Computed values

compound, space group, system, theory, remark, result
InP, F-43m, "(110) cleavage, cut between atomic planes 2.09 Å apart, with In and P outermost on both sides", r²SCAN, -, normal traction T_n at rigid opening δ = 0.15 Å 7.16 GPa; normal traction T_n at rigid opening δ = 0.3 Å 11.5 GPa; normal traction T_n at rigid opening δ = 0.45 Å 13.6 GPa; normal traction T_n at rigid opening δ = 0.6 Å 14.4 GPa; normal traction T_n at rigid opening δ = 0.64 Å 14.4 GPa; normal traction T_n at rigid opening δ = 0.8 Å 14.0 GPa
Cu, Fm-3m, "cleavage fracture on a (111) plane decorated with Se_Cu substitutional defects, 4.52 Se per nm² or 1 per 4 primitive cells of the plane, neutral cell, cut between atomic planes 2.06 Å apart", r²SCAN, -, normal traction T_n at rigid opening δ = 0.25 Å 12.0 GPa; normal traction T_n at rigid opening δ = 0.45 Å 14.2 GPa; normal traction T_n at rigid opening δ = 0.65 Å 13.4 GPa; normal traction T_n at rigid opening δ = 0.9 Å 11.2 GPa; normal traction T_n at rigid opening δ = 1.4 Å 6.45 GPa; normal traction T_n at rigid opening δ = 2.2 Å 2.47 GPa
Ir, Fm-3m, "(111) cleavage through a layer of interstitial H, 3.91 H per nm² or 1 per 4 primitive cells of the plane, neutral cell, cut between atomic planes 2.22 Å apart", r²SCAN, -, normal traction T_n at rigid opening δ = 0.25 Å 32.5 GPa; normal traction T_n at rigid opening δ = 0.41 Å 36.3 GPa; normal traction T_n at rigid opening δ = 0.45 Å 36.2 GPa; normal traction T_n at rigid opening δ = 0.65 Å 32.3 GPa; normal traction T_n at rigid opening δ = 0.9 Å 24.4 GPa; normal traction T_n at rigid opening δ = 1.4 Å 11.6 GPa
Ga₂O₃, C2/m, "(-111) cleavage, β-gallia-type structure, axes b < c < a, β = 104°, cut between atomic planes 0.30 Å apart, with O outermost on both sides", r²SCAN, -, normal traction T_n at rigid opening δ = 1.4 Å 13.2 GPa; normal traction T_n at rigid opening δ = 1.9 Å 6.47 GPa; normal traction T_n at rigid opening δ = 2.6 Å 2.39 GPa; normal traction T_n at rigid opening δ = 3.6 Å 0.67 GPa
Al, Fm-3m, "cleavage through a sheet of Te on Al sites in the (111) plane, 3.63 Te per nm² or 1 per 4 primitive cells of the plane, neutral cell, cut between atomic planes 2.30 Å apart", r²SCAN, the guests' form in the crystal is probably only metastable, normal traction T_n at rigid opening δ = 0.25 Å 6.50 GPa; normal traction T_n at rigid opening δ = 0.45 Å 8.20 GPa; normal traction T_n at rigid opening δ = 0.65 Å 7.79 GPa; normal traction T_n at rigid opening δ = 0.9 Å 6.64 GPa; normal traction T_n at rigid opening δ = 1.4 Å 4.36 GPa; normal traction T_n at rigid opening δ = 2.2 Å 2.04 GPa
Si, Fd-3m, "(111) cleavage through a layer of interstitial He, 1.95 He per nm² or 1 per 4 primitive cells of the plane, neutral cell, cut between atomic planes 2.36 Å apart", r²SCAN, -, normal traction T_n at rigid opening δ = 0.25 Å 16.2 GPa; normal traction T_n at rigid opening δ = 0.45 Å 20.5 GPa; normal traction T_n at rigid opening δ = 0.61 Å 21.3 GPa; normal traction T_n at rigid opening δ = 0.65 Å 21.2 GPa; normal traction T_n at rigid opening δ = 0.9 Å 19.8 GPa; normal traction T_n at rigid opening δ = 1.4 Å 12.4 GPa
GaN, P63mc, "cleavage on the (10-10) plane, wurtzite structure, cut between atomic planes 1.84 Å apart, with Ga and N outermost on both sides", r²SCAN, -, normal traction T_n at rigid opening δ = 1.4 Å 15.0 GPa; normal traction T_n at rigid opening δ = 1.9 Å 7.18 GPa; normal traction T_n at rigid opening δ = 2.6 Å 2.39 GPa; normal traction T_n at rigid opening δ = 3.6 Å 0.64 GPa
Au, Fm-3m, "cleavage on the (100) plane, cut between atomic planes 2.06 Å apart", r²SCAN, -, normal traction T_n at rigid opening δ = 0.15 Å 8.49 GPa; normal traction T_n at rigid opening δ = 0.3 Å 12.9 GPa; normal traction T_n at rigid opening δ = 0.45 Å 14.5 GPa; normal traction T_n at rigid opening δ = 0.53 Å 14.7 GPa; normal traction T_n at rigid opening δ = 0.6 Å 14.6 GPa; normal traction T_n at rigid opening δ = 0.8 Å 13.3 GPa